Computed values

compound	symmetry	lab value	theory	result
Rb3Au3Sb2	R-3m, No. 166	-	r²SCAN	crystal density 6.73 g/cm3; crystal binding energy relative to isolated atoms 2.75 eV atom⁻¹
LiBiO2	P2/c, No. 13	-	r²SCAN	crystal density 7.03 g/cm3; energy above the convex hull of competing phases -23 meV per atom; crystal binding energy relative to isolated atoms 3.99 eV atom⁻¹
tungsten oxytetrabromide (WOBr4)	I4, No. 79	-	r2SCAN+D4	crystal density 5.35 g/cm3; energy above the convex hull of competing phases -29 meV per atom
La3Ge2IBr2	C2/m, No. 12	-	r2SCAN+rVV10	crystal density 5.70 g/cm3; energy above the convex hull of competing phases 43 meV per atom; crystal binding energy relative to isolated atoms 4.71 eV atom⁻¹; density of states at the Fermi level 0.29 per eV per atom
HfSnS3	Cmc2_1, No. 36	HfSnS3 (orthorhombic, Pnma): density = 5.578 g/cm³ (calculated from X-ray cell)	r2SCAN+rVV10	crystal density 5.72 g/cm3; energy above the convex hull of competing phases 41 meV per atom; crystal binding energy relative to isolated atoms 5.14 eV atom⁻¹
YOs3B2	P6/mmm, No. 191	-	GGA-PBEsol	crystal density 14.35 g/cm3; density of states at the Fermi level 0.45 per eV per atom
SrSn2As2	R-3m, No. 166	-	r2SCAN+rVV10	crystal density 5.73 g/cm3; energy above the convex hull of competing phases -30 meV per atom; crystal binding energy relative to isolated atoms 3.65 eV atom⁻¹; density of states at the Fermi level 0.02 per eV per atom
HfZr2CdB4	P-6m2	-	r²SCAN	crystal density 8.13 g/cm3; energy above the convex hull of competing phases 25 meV per atom; crystal binding energy relative to isolated atoms 6.26 eV atom⁻¹; density of states at the Fermi level 0.37 per eV per atom